{"formula": "Fe1 Ir4 Zn1", "case": "(110) slab, approximately 8 Å thick", "xc": "r²SCAN", "remark": "not the ground state; doubtful", "work function Φ [eV]": 5.2}
{"formula": "Cl3 Rb1 Sn1", "sg": "P2₁/m", "xc": "r²SCAN+D3(BJ)-ATM", "atomic volume [Å³/atom]": 32}
{"formula": "Ca2 In3 Rh1", "sg": "P6₃/mmc", "xc": "PBEsol", "softest optical mode frequency at q = 0 (negative if unstable) [1/cm]": 59.01}
{"formula": "Ba1 Fe1 O5 Sr2", "case": "(010) slab, thickness: approx. 12 Å, indexing: ordered cell", "xc": "HSE12", "maximum site-projected spin moment [μB]": 4.001}
{"formula": "Mo6IrCu", "sg": "Pm-3", "case": "Li substituting for Cu, 1 in 4", "xc": "GAM", "electronic density of states near the Fermi level (within about 0.4 eV) [states/eV per atom]": 1.034}
{"formula": "Mg1 N4 W1 Zn2", "sg": "I-42m", "case": "(100) face, 4.7 Å thick film", "xc": "HSE06", "computed Eg (direct) [eV]": 1.099}
{"formula": "Au5 Cu7", "sg": "C2/m", "case": "neutral Cu-site vacancy (site 3 of 4), 36-atom host supercell", "xc": "r²SCAN+D3(BJ)-ATM+SOC", "electronic density of states near the Fermi level (within about 0.4 eV) [states/eV per atom]": 0.294}
{"formula": "1T-PdSe₂", "sg": "P-3m1", "case": "(11-20) face, 3.8 Å thick film", "xc": "rMGGAC", "computed bandgap [eV]": 0.0, "experimental value": "bulk PdSe2 (distorted pyrite-type orthorhombic, Pbca): band gap = 0.4 eV"}